DFT results

Crystal  Symmetry  Functional  Result
Hf2O3Te  Pca21  r2SCAN+rVV10  net magnetization 0.00 μB/atom
Cu2In2O5  Pna21  r2SCAN+U+rVV10  mass per unit volume 6.84 g/cc; formation energy with respect to competing phases 10 meV atom⁻¹
MgInAlS4  Pnma  HSE  computed VBM–CBM gap 3.15 eV
Ba2 Ni1 O6 Pt1  R-3m, #166  r2SCAN+U  formation energy from the elements -1.79 eV atom⁻¹